Calculated properties

monoclinic hafnia, V_O-Zr_Hf pair, oxygen site having 4 hafnium neighbours, mean distance 2.20 Å, excess of spin-up over spin-down worth 1 μB at charge -1 and 0 μB at charge -2 | DFT (r2SCAN) (remark: the spin is unsure; one charge would lose its carrier to a band; such energies were too low in their lab check) | vertical photoionization energy for electron emission from charge state -2: 0.43 eV